* ZrPt (Pnma): r²SCAN volume-specific absorption cross-section σ_abs/V of a small sphere in H₂O (400–700 nm) 14 μm²/μm³, volume-specific absorption cross-section σ_abs/V of a small sphere in H₂O (700–1350 nm) 5.4 μm²/μm³
* Sc2Au4Zn5 (Fmmm): r²SCAN volume-specific absorption cross-section σ_abs/V of a small sphere in H₂O (400–700 nm) 16 μm²/μm³, volume-specific absorption cross-section σ_abs/V of a small sphere in H₂O (700–1350 nm) 5.0 μm²/μm³
* CaMg3Ni (Cmmm): r²SCAN volume-specific absorption cross-section σ_abs/V of a small sphere in H₂O (400–700 nm) 21 μm²/μm³, volume-specific absorption cross-section σ_abs/V of a small sphere in H₂O (700–1350 nm) 5.1 μm²/μm³
* Au2GaBi2 (C2/m): r²SCAN volume-specific absorption cross-section σ_abs/V of a small sphere in H₂O (400–700 nm) 10 μm²/μm³, volume-specific absorption cross-section σ_abs/V of a small sphere in H₂O (700–1350 nm) 2.7 μm²/μm³
* CaGaSn (P3m1): r²SCAN volume-specific absorption cross-section σ_abs/V of a small sphere in H₂O (400–700 nm) 14 μm²/μm³, volume-specific absorption cross-section σ_abs/V of a small sphere in H₂O (700–1350 nm) 4.7 μm²/μm³
* Y2IrCu (P21/m): r²SCAN volume-specific absorption cross-section σ_abs/V of a small sphere in H₂O (400–700 nm) 16 μm²/μm³, volume-specific absorption cross-section σ_abs/V of a small sphere in H₂O (700–1350 nm) 6.2 μm²/μm³
* GdNi3 (R-3m): r²SCAN volume-specific absorption cross-section σ_abs/V of a small sphere in H₂O (400–700 nm) 15 μm²/μm³, volume-specific absorption cross-section σ_abs/V of a small sphere in H₂O (700–1350 nm) 3.9 μm²/μm³
* Co2Pt2GeSi (P4mm): r²SCAN volume-specific absorption cross-section σ_abs/V of a small sphere in H₂O (400–700 nm) 13 μm²/μm³, volume-specific absorption cross-section σ_abs/V of a small sphere in H₂O (700–1350 nm) 5.0 μm²/μm³
* SmPd3S4 (Pm-3n): r²SCAN volume-specific absorption cross-section σ_abs/V of a small sphere in H₂O (400–700 nm) 14 μm²/μm³, volume-specific absorption cross-section σ_abs/V of a small sphere in H₂O (700–1350 nm) 4.3 μm²/μm³
* BaSr3Cu4 (P3m1): r2SCAN+rVV10 volume-specific absorption cross-section σ_abs/V of a small sphere in H₂O (400–700 nm) 41 μm²/μm³, volume-specific absorption cross-section σ_abs/V of a small sphere in H₂O (700–1350 nm) 7.2 μm²/μm³
* MgPd3Zn2 (P4/mmm): r²SCAN volume-specific absorption cross-section σ_abs/V of a small sphere in H₂O (400–700 nm) 26 μm²/μm³, volume-specific absorption cross-section σ_abs/V of a small sphere in H₂O (700–1350 nm) 4.8 μm²/μm³
* Sc4Pt3Ga (R-3m): r²SCAN volume-specific absorption cross-section σ_abs/V of a small sphere in H₂O (400–700 nm) 24 μm²/μm³, volume-specific absorption cross-section σ_abs/V of a small sphere in H₂O (700–1350 nm) 6.3 μm²/μm³
* Y2ScCu3Ga4 (P-4m2): r²SCAN volume-specific absorption cross-section σ_abs/V of a small sphere in H₂O (400–700 nm) 21 μm²/μm³, volume-specific absorption cross-section σ_abs/V of a small sphere in H₂O (700–1350 nm) 5.1 μm²/μm³
* Fe3Co3Si2 (Pmmm): r²SCAN volume-specific absorption cross-section σ_abs/V of a small sphere in H₂O (400–700 nm) 13 μm²/μm³, volume-specific absorption cross-section σ_abs/V of a small sphere in H₂O (700–1350 nm) 5.2 μm²/μm³
* V5CP2 (Pbam): r²SCAN volume-specific absorption cross-section σ_abs/V of a small sphere in H₂O (400–700 nm) 13 μm²/μm³, volume-specific absorption cross-section σ_abs/V of a small sphere in H₂O (700–1350 nm) 3.9 μm²/μm³
* ErNiGe3 (Cmmm): r²SCAN volume-specific absorption cross-section σ_abs/V of a small sphere in H₂O (400–700 nm) 14 μm²/μm³, volume-specific absorption cross-section σ_abs/V of a small sphere in H₂O (700–1350 nm) 4.2 μm²/μm³
* Er2CoGa8 (P4/mmm): r²SCAN volume-specific absorption cross-section σ_abs/V of a small sphere in H₂O (400–700 nm) 11 μm²/μm³, volume-specific absorption cross-section σ_abs/V of a small sphere in H₂O (700–1350 nm) 3.9 μm²/μm³
* Ti2Ru4Ga3 (P-3m1): r²SCAN volume-specific absorption cross-section σ_abs/V of a small sphere in H₂O (400–700 nm) 7.1 μm²/μm³, volume-specific absorption cross-section σ_abs/V of a small sphere in H₂O (700–1350 nm) 2.3 μm²/μm³
* CaPd2Sn (P63/mmc): r²SCAN volume-specific absorption cross-section σ_abs/V of a small sphere in H₂O (400–700 nm) 34 μm²/μm³, volume-specific absorption cross-section σ_abs/V of a small sphere in H₂O (700–1350 nm) 7.6 μm²/μm³
* WMnRu2 (Fm-3m): r²SCAN volume-specific absorption cross-section σ_abs/V of a small sphere in H₂O (400–700 nm) 5.7 μm²/μm³, volume-specific absorption cross-section σ_abs/V of a small sphere in H₂O (700–1350 nm) 2.6 μm²/μm³
* BaRu2Ge2 (Fddd): r²SCAN volume-specific absorption cross-section σ_abs/V of a small sphere in H₂O (400–700 nm) 17 μm²/μm³, volume-specific absorption cross-section σ_abs/V of a small sphere in H₂O (700–1350 nm) 6.4 μm²/μm³
* Sr4Au2Zn (R-3m): r²SCAN volume-specific absorption cross-section σ_abs/V of a small sphere in H₂O (400–700 nm) 32 μm²/μm³, volume-specific absorption cross-section σ_abs/V of a small sphere in H₂O (700–1350 nm) 10 μm²/μm³
* YNiPdGe2 (I-4m2): r²SCAN volume-specific absorption cross-section σ_abs/V of a small sphere in H₂O (400–700 nm) 21 μm²/μm³, volume-specific absorption cross-section σ_abs/V of a small sphere in H₂O (700–1350 nm) 7.6 μm²/μm³
* Hf3NiCu2 (Cmmm): r²SCAN volume-specific absorption cross-section σ_abs/V of a small sphere in H₂O (400–700 nm) 20 μm²/μm³, volume-specific absorption cross-section σ_abs/V of a small sphere in H₂O (700–1350 nm) 6.4 μm²/μm³
* Sc4BiSbSe2 (P2/m): r²SCAN volume-specific absorption cross-section σ_abs/V of a small sphere in H₂O (400–700 nm) 15 μm²/μm³, volume-specific absorption cross-section σ_abs/V of a small sphere in H₂O (700–1350 nm) 10 μm²/μm³
* YRh6Sb4 (P-6m2): r²SCAN volume-specific absorption cross-section σ_abs/V of a small sphere in H₂O (400–700 nm) 14 μm²/μm³, volume-specific absorption cross-section σ_abs/V of a small sphere in H₂O (700–1350 nm) 4.9 μm²/μm³
* Sc2TaNbC4 (P2/m): r²SCAN volume-specific absorption cross-section σ_abs/V of a small sphere in H₂O (400–700 nm) 17 μm²/μm³, volume-specific absorption cross-section σ_abs/V of a small sphere in H₂O (700–1350 nm) 6.3 μm²/μm³
* YSc2Al (P4/mmm): r²SCAN volume-specific absorption cross-section σ_abs/V of a small sphere in H₂O (400–700 nm) 24 μm²/μm³, volume-specific absorption cross-section σ_abs/V of a small sphere in H₂O (700–1350 nm) 4.5 μm²/μm³
* Y4Cu2AuZn (R-3m): r²SCAN volume-specific absorption cross-section σ_abs/V of a small sphere in H₂O (400–700 nm) 25 μm²/μm³, volume-specific absorption cross-section σ_abs/V of a small sphere in H₂O (700–1350 nm) 8.0 μm²/μm³
* YTi2Nb (P4/mmm): r²SCAN volume-specific absorption cross-section σ_abs/V of a small sphere in H₂O (400–700 nm) 13 μm²/μm³, volume-specific absorption cross-section σ_abs/V of a small sphere in H₂O (700–1350 nm) 5.3 μm²/μm³
* SrMgRh (P-62m): r²SCAN volume-specific absorption cross-section σ_abs/V of a small sphere in H₂O (400–700 nm) 21 μm²/μm³, volume-specific absorption cross-section σ_abs/V of a small sphere in H₂O (700–1350 nm) 5.4 μm²/μm³
* La3Y3ScSe8 (R-3m): r2SCAN+rVV10 volume-specific absorption cross-section σ_abs/V of a small sphere in H₂O (400–700 nm) 14 μm²/μm³, volume-specific absorption cross-section σ_abs/V of a small sphere in H₂O (700–1350 nm) 29 μm²/μm³